Simulation summary

r²SCAN+rVV10 run on HfTiS2Se2 (P2/m), keeping the HfZrS2Se2 lattice finished: calculated band gap = 0.5 eV